First-principles data

* α-cristobalite SiO₂(101) slab with 4.9 single Si–OH groups per square nanometer of surface, reaction B-O-H* + InMe3 → B-O-InMe2* + CH4 (next cycle's ligand exchange; following O-H* + BCl3 → O-BCl2* + HCl and then O-BCl2* + H2O → O-BCl(OH)* + HCl and then O-BCl(OH)* + H2O → O-B(OH)2* + HCl; the grafted B is bonded to one O of the surface), periodic cell with a 1.63 nm² cross section: transition-state theory on HSE06-D3(BJ)//r2SCAN+rVV10 (remark: r2SCAN+rVV10 missed its lab check on barriers) log10 of the rate constant (s⁻¹) for reaction from the adsorbed state at 300 °C 7.1, log10 of the rate constant (s⁻¹) for reaction from the adsorbed state at 400 °C 7.9